DFT results

r²SCAN run on Sc₅Ge₃ (P6₃/mcm, hexagonal), face: (1 0 2) finished: surface energy of the lowest termination of (102) = 1.36 J/m², work function of the lowest termination of (102) = 3.72 eV